r²SCAN on r²SCAN+rVV10 geometries predicts that a free-standing ZrO2 slab (parent phase: tetragonal P42/nmc, orientation: (110), cation layers: 4) (indices based on a 3.6 × 3.6 × 5.2 Å unit cell, bare surfaces, symmetry preserved) (remark: not checked against measurements) has an energy of the parent bulk crystal relative to the bulk monoclinic (P21/c) phase of 79.8 meV per cation.
RPBE on rev-vdW-DF2 geometries predicts that one Pb atom on a free-standing trigonal-prismatic (1H) TaS2 monolayer missing one S atom from its upper face (remark: not checked against measurements) has a penetration barrier from above, relative to the landing site of 5.90 eV and an out-of-plane diffusion barrier across the sheet from the bottom side, from the landing site of 5.42 eV.
HSE06 on r²SCAN geometries predicts that an In atom (neighbours O at 2.10, 2.11, 2.16, 2.18 and 2.22 Å; nearest metal Ga at 3.14 Å; 2.83 Å from the defect) at interstitial H (charge 0; as H on metal; nearest metals Zn at 1.9 Å, Zn at 1.9 Å, In at 2.8 Å, In at 3.0 Å and Ga at 3.2 Å) in amorphous In-Ga-Zn oxide (In:Ga:Zn = 2:3:1) (remark: a learned potential made the glass; this method's Ga and In couplings were 30 to 70% too small in two measured radicals; the isotropic part lacks core polarization; this form is never the stable one in HSE06) has a Fermi contact term for ¹¹⁵In of -35.6 MHz, a smallest-magnitude principal value of the ¹¹⁵In hyperfine tensor of -34.6 MHz, a principal hyperfine parameter A_ii of ¹¹⁵In (second largest in magnitude) of -36.1 MHz and a largest-magnitude eigenvalue of the In-115 hyperfine matrix of -36.3 MHz.
r²SCAN+rVV10 predicts that one Rh atom on free-standing graphene with a single C vacancy (at the transition state for passing through) (remark: the spin state depends on the k-mesh) has a Hirshfeld-partitioned spin magnetization on Rh of 0.10 μB and a total magnetic moment of 0 μB.